Calculated properties

Hf5 Mn1 Zn5 Zr1 in Imm2, #44 was studied in DFT (r2SCAN), where its formation energy from the elements equals -0.2 eV atom⁻¹.